{"compound": "an N vacancy with added H near the interface of Al2SiO5 on GaN(0001)", "system": "1.5 Å into the GaN from interface 1, the Ga face, (0001), of GaN against Al2SiO5", "method": "HSE06 hybrid DFT", "remark": "one site in one model; one charge is only metastable; the passivant doesn't stay bonded at the defect; includes a wider rearrangement of the stack; its depth differs with its charge; this method missed its lab check", "(+2/+1) charge transition level above the VBM of GaN [eV]": 3.39, "(0/-1) charge transition level above the VBM of GaN [eV]": 3.65}
{"compound": "near-interface V_N, Si₃N₄ on the polar faces of GaN", "system": "0.8 Å into the GaN from interface 2, the N face, (000-1), of GaN against Si3N4, at a site bonded to 3 Ga + 1 Si", "method": "r2SCAN meta-GGA", "remark": "one site in one model; a metastable level in HSE06; the same calculation in HSE06 missed its lab check", "(+1/0) charge transition level above the VBM of GaN [eV]": 2.09}
{"compound": "V_O near the HfO₂/GaN(0001) interface", "system": "3.0 Å into the amorphous HfO2 from interface 1, the Ga face, (0001), of GaN against HfO2, at a site bonded to 3 Hf", "method": "r2SCAN meta-GGA", "remark": "one site in one model; one charge is only metastable; the glass itself may hold the carrier; includes a wider rearrangement of the stack; the defect moves or rebonds away from this site; the same calculation in HSE06 missed its lab check", "(+1/0) charge transition level above the VBM of GaN [eV]": 3.31}
{"compound": "an O vacancy near the interface of Al2O3 on GaN(0001)", "system": "1.1 Å into the amorphous Al2O3 from interface 1, the Ga face, (0001), of GaN against Al2O3", "method": "HISS", "remark": "one site in one model; a metastable level in HSE06; includes a wider rearrangement of the stack; the same calculation in HSE06 missed its lab check", "(+1/0) charge transition level above the VBM of GaN [eV]": 3.04}
{"compound": "(V_O + 2H) defect near the interface of SiO₂ with the GaN(11̄00) substrate", "system": "0.7 Å into the amorphous SiO2 from interface 1", "method": "TASK", "remark": "one site in one model; one charge is only metastable; includes a wider rearrangement of the stack; the same calculation in HSE06 missed its lab check", "(+2/+1) charge transition level above the VBM of GaN [eV]": 3.34}
{"compound": "Ga vacancy near the pseudomorphic Al₀.₂₅Ga₀.₇₅N/GaN(0001) interface", "system": "3.6 Å into the GaN from interface 1, the Ga face, (0001), of GaN against Al0.25Ga0.75N, at a site bonded to 4 N", "method": "HISS", "remark": "one site in one model; the defect moves or rebonds away from this site; the same calculation in HSE06 missed its lab check", "(+3/0) charge transition level above the VBM of GaN [eV]": 1.07}
{"compound": "missing aluminum atom near the interface of Al₀.₅Ga₀.₅N coherently grown on GaN(0001)", "system": "3.5 Å into the Al0.5Ga0.5N from interface 2, the N face, (000-1), of GaN against Al0.5Ga0.5N, at a site bonded to 4 N", "method": "HISS", "remark": "one site in one model; the same calculation in HSE06 missed its lab check", "(0/-1) charge transition level above the VBM of GaN [eV]": 1.51, "(-1/-2) charge transition level above the VBM of GaN [eV]": 2.15, "(-2/-3) charge transition level above the VBM of GaN [eV]": 2.49}